[Au(C$_2$H$_4$O$_2$)(OH)(H$_2$O)$_2$]²⁺ in aqueous solution, square planar, singlet, ligand bound by 1 carboxyl O, protonated at carboxyl O; ligand, in any protonation state: acetate
functional: ωB97M-V/SMD//B3LYP-D4 with no outer waters
WBI(Au–O_carboxyl): 0.44
Au-OH bond order (Wiberg): 0.58
lowest Au–OH2 Wiberg bond index: 0.30
largest Au–water Wiberg bond order: 0.36